Simulation summary

amorphous SiO2 with 4.1 OH/nm², band of the antisymmetric deformation of CH3 bonded to C (mixed with the scissor of CH2 bonded to C and N; antisymmetric deformation of CH3 bonded to N; 7 modes per cell) at the reacting site before the step O-H* + O-Hf(NEtMe)3* → (O)2Hf(NEtMe)2* + HNEtMe (earlier: Hf(NEtMe)4 binds at O-H and loses NEtMe as HNEtMe), 1.5 nm² cell
functional: DFT-PBEsol
remark: not checked against measurements; one small patch, and a learned potential made the glass
infrared intensity (per cell, field normal to the surface): 14 km/mol

H/Si(001)-(2×1) (fully covered apart from the reacting sites), band of the Si-H stretch of SiH bonded to two Si (one mode per cell) at the reacting site after the step Cl* + H* → HCl(g) (with both atoms from the first of two neighbouring top atoms that aren't dimerised (SiH-Cl and SiH-H); each site atom also has an outer H), 2.4 nm² cell
functional: rev-vdW-DF2
remark: not checked against measurements; the product may have lower forms
infrared intensity (per cell, field normal to the surface): 14 km/mol

β-phase Si3N4 (0001) surface with areal densities of 6.0 NH2/nm² and 6.0 NH/nm², band of the C-H stretch of CH3 bonded to N (the lower in wavenumber of 2 such; 2 modes per cell) at the reacting site after the step N-H* + SiMe2(NMe2)2 → N-SiMe2(NMe2)* + HNMe2, 1.5 nm² cell
functional: DFT-PBEsol
remark: not checked against measurements; the product may have lower forms
infrared intensity (per cell, field normal to the surface): 110 km/mol

AlN(10-10) with 1 ML OH atop surface Al and 1 ML H atop surface N (one per site), band of the antisymmetric Al-N stretch of NH bonded to three Al (mixed with the skeletal bend at NH bonded to three Al; skeletal bend at Al bonded to three N and O; 9 modes per cell), 0.9 nm² cell
functional: DFT-PBEsol
remark: not checked against measurements
infrared intensity (per cell, field normal to the surface): 4.3 km/mol

pristine Ru(0001) slab, band of the antisymmetric C-H stretch of CH3 bonded to three Ru (one mode per cell) at the reacting site before the step Me* + H* → CH4 (earlier: CH4 dissociates at a bond to H), 1.0 nm² cell
functional: DFT-PBEsol
remark: not checked against measurements
infrared intensity (per cell, field normal to the surface): 0.2 km/mol

hydroxylated (-111)-oriented monoclinic HfO2 surface with 2.3 × 10¹⁴ terminal and 2.3 × 10¹⁴ bridging OH per cm², band of the bend of OH bonded to two Hf (the 2nd highest in wavenumber of 5 such; one mode per cell) at the reacting site after the step O-H* + HfBr4 → O-HfBr3* + HBr, 1.3 nm² cell
functional: rev-vdW-DF2
remark: not checked against measurements; the product may have lower forms
infrared intensity (per cell, field normal to the surface): 13 km/mol

hydroxylated (0001) surface of α-Al2O3 at a bridging OH coverage of 15.3 nm⁻², band of the Mo-F stretch of F bonded to Mo (one mode per cell) at the reacting site after the step O-MoF5* + H2O → O-MoF4(OH)* + HF (earlier: MoF6 binds at O-H and loses F as HF), 1.4 nm² cell
functional: rev-vdW-DF2
remark: not checked against measurements; the product may have lower forms
infrared intensity (per cell, field normal to the surface): 13 km/mol

Ge(110) covered with hydrogen except at the reacting site, band of the antisymmetric deformation of SiH3 bonded to Si (2 modes per cell) at the reacting site after the step Si2H6(g) → Si2H5* + H* (at two bonded surface atoms (bare Ge and bare Ge)), 1.4 nm² cell
functional: rev-vdW-DF2
remark: not checked against measurements; the product may have lower forms
infrared intensity (per cell, field normal to the surface): 48 km/mol